Calculated properties

La3C (R-3m) / HSE06 / theoretical band gap: 0.00 eV